At the r²SCAN level, B20 PdGa shows a density of states within about 0.2 eV of the Fermi level of 0.260 states/eV per atom.
At the HISS level, a (11-20) film of V2AlC (about 7 Å thick (on the ordered crystal's own axes), with Sn for the outermost Al) shows a density of states within about 0.2 eV of the Fermi level of 0.342 states/eV per atom.
According to r²SCAN, a (100) slab of Mn5Ge in Cmmm (slab thickness = 3.7 Å) has a density of states within about 0.2 eV of the Fermi level of 0.815 states/eV per atom, a spin polarisation near the Fermi level of -19.91 % and a largest spin moment on one atom of 3.476 μB.
At the r²SCAN level, a (100) slab of CaNiAgGe in P4/nmm (slab thickness = 3.9 Å) shows a density of states within about 0.2 eV of the Fermi level of 0.643 states/eV per atom.
At the BEEF-vdW level, a (11-20) slab of PtCoGe in P3m1 (slab thickness = 4.0 Å) shows a density of states within about 0.2 eV of the Fermi level of 0.785 states/eV per atom, a spin polarisation near the Fermi level of -36.36 % and a largest spin moment on one atom of 1.784 μB.
According to GGA-PBEsol, a (10-11) slab of Nb2Co3Zn2 in R-3m (slab thickness = 10.7 Å) has a density of states within about 0.2 eV of the Fermi level of 0.575 states/eV per atom and a largest spin moment on one atom of 0.000 μB.
According to GGA-PBEsol, a (001) slab of Ca2Pd6Ga in C2/m (slab thickness = 17.6 Å) has a density of states within about 0.2 eV of the Fermi level of 0.406 states/eV per atom.
At the LDA level, a (001) slab of LaIrGe (≈10-Å-thick layer with the outermost La substituted by Y, indices in the ordered crystal's lattice basis) shows a density of states within about 0.2 eV of the Fermi level of 0.497 states/eV per atom.